| crystal | symmetry | case | theory | remark | result |
|---|---|---|---|---|---|
| Ni atom inserted into amorphous CaMgSi₂O₆ | - | defect charge +3, energetically preferred site of each cell, arithmetic mean over cells | DFT (r2SCAN) | this method missed its lab check; a learned potential made the glass; charge or spin leaves the guest in some cells | minimum interatomic distance to Ni 1.86 angstrom |
| Na-doped wurtzite Zn₀.₆₇Mg₀.₃₃O with 4.17% cation substitution and compensating O vacancies on 2.08% of O sites | - | σ = 0, single SQS configuration, Zn₃₀Mg₁₆Na₂O₄₇ | r2SCAN+rVV10 | not checked against measurements | ε11^S (static, ⊥ c) 7.10; ε33^S (static) 8.41 |
| gaseous CH | - | name: methylidyne | B2GP-PLYP-D3(BJ)//ωB97X-D3(BJ) | not checked against measurements | vertical ionisation energy (VIE) 10.78 eV; EA_v 1.18 eV; negative-ion vertical detachment energy 1.18 eV |
| an isolated pair of neutral Sc and Sn atoms | - | lowest electronic state found, head-on collision, by centre-of-mass energy | scalar-relativistic PBE0 | not checked against measurements | internuclear separation at closest approach for E = 1000 eV 0.605 angstrom; internuclear separation at closest approach for E = 3000 eV 0.4153 angstrom |
| B2 PdAl | Pm3̄m | r2SCAN-optimized geometry | DFT (r2SCAN) | - | average Fermi velocity 11.4 ×10⁵ m/s |
| wurtzite-structure GaN containing 25 at.% calcium and 12.5 at.% tantalum relative to total cations | - | σ = 0, single SQS configuration, Ga₃₀Ca₁₂Ta₆N₄₈ | r2SCAN+rVV10 | - | volume per cation 26.33 Å³; c/a axial ratio 1.611; ⟨u⟩ 0.3838 |
| non-crystalline Ga₂O₃ | - | Ga atom (bonded to 5 O at 1.84 to 2.01 Å), undefected host, quenched structure no. 4 | LAK on r2SCAN geometries | such values missed their lab check; a learned potential made the glass | nuclear quadrupole coupling constant C_Q of ⁷¹Ga -10.8 MHz |
| slab model of the orthorhombic Pca21 HfO₂ (101) surface (free-standing, 6 cation layers) | - | polar c axis, 36 Å² surface cell with 3 H₂O adsorbed per face and 1 H⁺ moved from the P+ face to the P− face | r2SCAN+rVV10 | not checked against measurements | surface energy γ (mean of both faces, relative to the crystal and free H2O at 0 K) -0.09 J/m²; energy with respect to the bulk monoclinic (P21/c) phase and isolated H₂O at 0 K 9.4 meV per cation; energy of the parent bulk crystal relative to the bulk monoclinic (P21/c) phase 44.8 meV per cation; reaction energy per cell of the bare film taking up H₂O (negative when exothermic) -11.073 eV |
| the gas-phase reaction MoOCl4 + Si(OH)2(OSiH3)2 → MoO(OSi(OH)(OSiH3)2)Cl3 + HCl | - | second reactant: a molecular model of a geminal silanol; surface modeled: silica | PW6B95-D3(BJ)//ωB97X-D3(BJ) | not checked against measurements | enthalpy barrier at 298 K with respect to the free reactants on the singlet potential energy surface -0.7 kJ/mol |
| monoclinic HfO₂(010) slab contacted on both sides by TiN(001) | - | O atom (bonded to 3 Hf at 2.08 to 2.12 Å; 3.1 Å from the defect's centre; 4.3 Å into the monoclinic HfO2(010) from the electrode's outer plane) at N on O's site (4.3 Å into the monoclinic HfO2(010) from the electrode's outer plane) in a stack | PBEsol ΔSCF on r2SCAN geometries | atoms' shifts narrowly missed their lab check; one small model of the interface; the stack has a lower, rebuilt form; includes a wider rearrangement of the stack; the shift's zero is unsure by a few tenths of an eV | O 1s BE shift (zero at the mean line of defect-free monoclinic HfO₂(010), 3–5.5 Å from the metal) 0.34 eV; frozen-orbital (initial-state) contribution to the O 1s BE shift relative to the mean line of defect-free monoclinic HfO₂(010) at 3–5.5 Å from the metal 0.40 eV; total minus initial-state O 1s binding-energy shift, both referenced to the average 3–5.5 Å from the metal in monoclinic HfO₂(010) without the defect -0.06 eV |
| clean Co(0001) | - | ordered monolayer of the phosphonic acid C4H11O3P (R-PO(OH)2 → RPO3H* + ½ H2, R = butyl), 3.17 molecules/nm², 1 per cell | rev-vdW-DF2 | - | no. of gauche bonds in tails 0 per cell; average number of bonds to the surface 2 per molecule; mean O_ads–Co_surf bond length 2.05 angstrom |
| Os₂Al₃ | I4/mmm | Al self-interstitial, (Al-Al)_Al dumbbell interstitial, ~⟨010⟩ orientation | r2SCAN + dilute-defect thermodynamics | not checked against measurements; uses lower magnetic states in which it wasn't relaxed | effective defect formation energy E_f,eff from the local Arrhenius slope of concentration at 300 °C, stoichiometric compound 5.25 eV; Arrhenius formation energy at 300 °C in Al-rich material (0.2 at.% excess Al) 4.72 eV; Arrhenius formation energy at 300 °C in Os-rich material (0.2 at.% excess Os) 5.79 eV |
| reaction Ru(Cp)* + O* → Ru(cyclo[CCHCHCHCH])* + OH* on Ru(10-15) | - | - | harmonic transition-state theory on rev-vdW-DF2 | this method missed its lab check on barriers; the barrier may be far too high, as the path may not begin at the reactant's lowest pose | log10 of the forward rate constant in s⁻¹ at 200 °C, per site at unit coverages -2.4; log10 of the forward rate constant in s⁻¹ at 300 °C, per site at unit coverages 0.3; log10 of the forward rate constant in s⁻¹ at 400 °C, per site at unit coverages 2.2; lg(k_rev/s⁻¹) at 300 °C, site-normalised, unit coverages 3.5 |
| clean Cu(111) | - | benzotriazole adsorbed, 0.88 nm² surface unit cell | transition-state theory on r2SCAN+rVV10 | - | activation energy for molecular desorption from the Arrhenius equation at 250 °C 1.01 eV; log10 of the pre-exponential factor for molecular desorption in s⁻¹ at 250 °C 17.4; log10 of the first-order rate constant for molecular desorption in s⁻¹ at 150 °C 5.4; log10 of the first-order rate constant for molecular desorption in s⁻¹ at 250 °C 7.7; log10 of the first-order rate constant for molecular desorption in s⁻¹ at 350 °C 9.2; log10 of the first-order rate constant for molecular desorption in s⁻¹ at 450 °C 10.3 |
| Sigma-5 (310)[001] symmetric tilt grain boundary in face-centred cubic Rh | - | - | RPBE | the same calculation in r2SCAN missed its lab check | grain-boundary energy, γGB 1.317 J/m² |
| zinc-blende gallium(III) arsenide | F4̄3m | Hf incorporated on the Ga sublattice, M_tot = 0 μ_B at q = +1, M_tot = 1 μ_B at q = 0 | HISS | this method missed its lab check | transition level ε(+/0) measured from the VBM 1.42 eV; transition level ε(+/0) measured down from the CBM 0.29 eV |